Simulation summary

r²SCAN run on Ba8Au3N [C222] finished: states at Fermi level with spin-orbit coupling = 0.68 per eV per atom
r²SCAN run on SnAg2Ca5 [I4/mcm] finished: states at Fermi level with spin-orbit coupling = 0.45 per eV per atom
r²SCAN run on W2OsB2 [Pnnm] finished: states at Fermi level with spin-orbit coupling = 0.48 per eV per atom, cohesive energy with spin-orbit coupling = 7.33 eV/atom
r²SCAN run on In3AuLa4 [P4/mmm] finished: states at Fermi level with spin-orbit coupling = 0.85 per eV per atom